| Compound | Symmetry | System | Functional | Remark | Result |
|---|---|---|---|---|---|
| amorphous AlF₃ (a-AlF₃) | - | reaction Al* + F* + HNMe2(g) → Al(NMe2)* + HF(g) at a top Al atom (originally bonded to 5 F), 1.39 nm² surface cell | rev-vdW-DF2//r2SCAN+rVV10 | not checked against measurements; one site of one small amorphous model | reaction energy of the ligand's uptake 0.92 eV |
| hydroxylated monoclinic HfO₂ (1̄11) facet with 2.3 terminal OH and 2.3 μ-OH groups per nm² | - | surface O atom (bonded to Hf, and to Hf of the adsorbate; accepting an H bond from O; level with the adsorbate-free surface's top heavy atom) beside the adsorbed product of the step O-Hf(NMe2)3* → O-Hf(NMe2)(NMeCH2)* + HNMe2 (earlier: Hf(NMe2)4 binds at O-H and loses NMe2 as HNMe2), at a coverage of 0.76/nm² | r2SCAN on r2SCAN+rVV10 geometries | the product may have lower forms | initial-state Bader charge of O (no core hole) -1.24 e; final-state partial charge on O from Bader analysis, including the charge of the core hole -0.74 e |
| HfN | Fm3̄m | random distribution of H on the N sublattice, N-site fraction 6%, overall site fraction 2.9/100 | DFT-PBEsol | - | atomic RMSD from ideal lattice sites 0.02 Å; largest principal strain against the perfect crystal at equal volume (in any cell, uncertain by up to 2 points) 0.2 % |
| CpRh(C2H4)2/purge/SiH₃N(CH₃)₂/purge sequence for thermal RhSi ALD on MnP-structured RhSi(011) with Si termination (cell axes b < a < c) | - | doses: 10 Pa for 2 s then 100 Pa for 10 s, with 5 s purges | a mean-field microkinetic model on optB88-vdW//rev-vdW-DF2 (worse than guessing on published processes) | this model missed its lab check; the model has no sink for the precursor's carbon, so any that stays limits growth; self-limited growth | net Rh deposition per ALD cycle at 400 °C 4.9 atoms/nm²; net Si deposition per ALD cycle at 400 °C 6.5 atoms/nm² |
| Sn at the coincidence-site interface formed by Cu(111) and wurtzite-type AlN(0001̄) with N termination | - | substituting on the most compressed Cu site, one solute atom per 0.72 nm², matched at 13:9 surface cells, rotated by 13.9°, AlN strained by -2.2% and -2.2% | DFT-r2SCAN | not checked against measurements; an idealized interface, with no sites tried inside the AlN | E_seg relative to a substitutional site in bulk Cu (negative if bound) -0.84 eV |
| 5-layer stack of WS2 in AbA BcB CbC BcB CbC stacking | - | stacking order: bottom → top, anions: uppercase | rev-vdW-DF2 | not checked against measurements | avg. ESP at layer 2 atoms minus avg. ESP at layer 1 atoms (bottom-up numbering) -52.4 mV; avg. ESP at layer 3 atoms minus avg. ESP at layer 2 atoms (bottom-up numbering) -0.7 mV; avg. ESP at layer 4 atoms minus avg. ESP at layer 3 atoms (bottom-up numbering) -0.1 mV; avg. ESP at layer 5 atoms minus avg. ESP at layer 4 atoms (bottom-up numbering) -8.1 mV |
| single W adatom on 4H-SiC(0001), with one H on each top Si atom | - | with any surface reaction taken into account | rev-vdW-DF2 | the same calculation in r2SCAN+rVV10 missed its lab check; it reacts with the surface, and a lower structure may well be missing | adatom binding energy Eb, free-atom reference (positive = bound) 3.33 eV |
| amorphous Ga-Zn oxide (Ga:Zn = 1:2) | - | Zn atom (bonded to 4 O; 3.13 Å from the defect) at interstitial H (charge -1; as H on metal; nearest metals Zn at 1.7 Å, Zn at 1.7 Å, Zn at 2.8 Å, Ga at 2.8 Å and Zn at 3.1 Å) | DFT-r2SCAN | such values missed their lab check; a learned potential made the glass; usually not the lowest form at this charge | electric quadrupole interaction constant C_Q(⁶⁷Zn) 30.7 MHz; η (EFG) 0.31 |
| amorphous Al2O3 with 7.2 OH per nm² | - | reaction C5H9O2* + H2 → tBuCOOH + H* at a full inhibitor layer of pivalic acid (bound by tBuCOOH + OH* → C5H9O2* + H2O; 3.6 per nm²), 1.11 nm² cell | ωB97M-V//r2SCAN+rVV10 | r2SCAN+rVV10 missed its lab check on layers' densities and losses; a higher saddle may lie on the way; one patch of a glass that a learned potential made; the slab has a lower form | Ea from the adsorbed state 1.23 eV; TS energy relative to separated reactants 1.18 eV |
| isolated neutral Cl–Hf atom pair | - | zero of energy at infinitely separated atoms, lowest electronic state obtained | scalar-relativistic r2SCAN | not checked against measurements | interatomic potential at 0.7 Å 533.4 eV; interatomic potential at 0.8 Å 327.7 eV; interatomic potential at 0.9 Å 204.1 eV |
| *CH₃NCH → *CH₃N + *CH on the Al-terminated (100) facet of RuAl | - | - | r2SCAN+rVV10//rev-vdW-DF2 | not checked against measurements | ΔE_rxn (species adsorbed separately) 0.66 eV |
| reaction of the F⁻ anion with GeH(GeH₃)₂–SiH₃ (model compound for SiGe) that cleaves the Ge–Si linkage in water | - | 3 additional explicit water molecules, 1 M etchant, direct pathway without adduct formation | LC-ωPBE-D3(BJ)/SMD//B3LYP-D4 | this method missed its lab check; the change with temperature is unreliable; ωB97M-V's barriers for Ge and SiGe are far above those from measured etch rates | lg(k/s⁻¹) per bond from Eyring theory at 80 °C and c(etchant) = 1 mol/L -17.1 |
| neutral complex [Ti(C₄H₄O₆)(OH)₂(H₂O)₂] in water | - | distorted octahedral, singlet, ligand bound by 1 alcohol O and 1 carboxyl O, protonated at alcohol O and carboxyl O; ligand, in any protonation state: L-tartrate | ωB97M-V/SMD//B3LYP-D4 with no outer waters | - | IAO charge on Ti 1.49 e; intrinsic atomic orbital charge on the L-tartrate ligand -1.04 e; average IAO charge per hydroxide ligand -0.36 e; ⟨q_IAO⟩ of the H₂O ligands 0.14 e; IAO charge on the most positive H 0.445 e |
| H interstitial in amorphous In-Ga-O (In:Ga = 1:2) | - | average for O sites with 3 Ga nearest neighbors | DFT-r2SCAN | a learned potential made the glass; not checked against measurements | E − ⟨E⟩ over O sites at q = +1 0.03 eV |
| gas-phase reaction MoH2Cp2 + B(OH)(OSiH3)2 → MoH(OB(OSiH3)2)Cp2 + H2 | - | second reactant: a molecular model of boron's hydroxyl; surface modeled: silica | ωB97M-V//ωB97X-D3(BJ) | - | Eckart tunnelling factor κ at 100 °C for the highest TS 1.2; Eckart tunnelling factor κ at 200 °C for the highest TS 1.1; Eckart tunnelling factor κ at 300 °C for the highest TS 1.1; Eckart tunnelling factor κ at 400 °C for the highest TS 1.1 |
| Cu₂O(100) with 5.6 bridging OH per 100 Å² (model for the native oxide on copper) | - | reaction [C2H5O]* + Ru(tmm)(CO)3 → [C2H5O]Ru(tmm)(CO)2* + CO (Ru(tmm)(CO)3 = tricarbonyl(trimethylenemethane)ruthenium) at a full inhibitor layer of ethanol (bound by EtOH + OH* → C2H5O* + H2O; 5.6 per nm²), 1.43 nm² supercell | rev-vdW-DF2//r2SCAN+rVV10 | not checked against measurements; from a constrained structure, not a true saddle | TS energy relative to separated reactants 3.85 eV; Ea from the adsorbed state 4.19 eV |
| H* on Mo(110) with 10.7 pre-adsorbed H* per nm² | - | surface cell area 1.12 nm² | r2SCAN+rVV10//rev-vdW-DF2 | the same calculation in rev-vdW-DF2 missed its lab check on clean surfaces | formation energy with H₂(g) as the reference state -0.75 eV; shift in adsorption energy vs. the clean surface (positive if weaker) 0.07 eV |
| CHCHCC(C)O* + O* → CCHCC(C)O* + OH* on Ir(211) | - | - | RPBE//rev-vdW-DF2 | not checked against measurements | ΔE_rxn (species adsorbed separately) 0.44 eV |
| amorphous In-Zn oxide (In:Zn = 1:2) | - | Zn atom (bonded to 4 O at 1.92 to 2.11 Å) (the lower in coupling of 2 such), defect-free, quenched sample 1 | LAK on r2SCAN geometries | such values missed their lab check; a learned potential made the glass; the sign means little, as η is near 1 | electric quadrupole interaction constant C_Q(⁶⁷Zn) -20.9 MHz |
| the reaction CH2CHC* → CHCHC* + H* on Co/Si-terminated CoSi(100) | - | - | optB88-vdW//rev-vdW-DF2 | the same calculation in rev-vdW-DF2 missed its lab check; the saddle is mainly another motion than the bond's breaking | activation energy (Ea) relative to the adsorbed reactant state 0.91 eV |
| an O vacancy near the interface of amorphous HfO2 on amorphous InGaZn4O7 | - | 0.9 Å into the amorphous InGaZn4O7 from interface 2, total charge +2, reaction: H in the O vacancy + H on a nearby anion → the vacancy + H2 | DFT-r2SCAN | one path at one site in one model; the H2 is bound to the site; an end point may not be fully relaxed; more than one step, with one saddle converged; the path dips below its start; not checked against measurements | activation barrier in the forward direction 2.17 eV |
| B at the coincidence boundary between Rh (111) and TiN (001) | - | area per solute 1.00 nm², supercell with 16:11 surface cells, rotation angle 4.3°, in-plane strains in TiN of 2.4% and -0.8% | DFT-r2SCAN | this method missed its lab check; an idealized interface, with no sites tried inside the TiN; the host has moments that may be an artifact | Rice-Wang embrittlement energy per solute atom, signed negative for embrittlers and positive for cohesion enhancers, solute ending up on the Rh fracture surface 0.70 eV; change in work of separation per area for cleavage that leaves the solute on rhodium 0.11 J/m^2 |
| amorphous InGaZnO₄ with 6.9 OH/nm² | - | reaction Hf(NMe2)4 → Hf(NMe2)3* + NMe2* (Hf(NMe2)4 = tetrakis(dimethylamido)hafnium), 1.16 nm² supercell | rev-vdW-DF2//r2SCAN+rVV10 | not checked against measurements; one patch of a glass that a learned potential made; the slab has a lower form | reaction energy from the separated reactants to the adsorbed products -1.55 eV |
| gas-phase dissociation TiF4(thf) → TiF3(thf) + F | - | thf: tetrahydrofuran | r2SCAN-D4//ωB97X-D3(BJ) | not checked against measurements | ΔE_diss(0 K) 5.86 eV |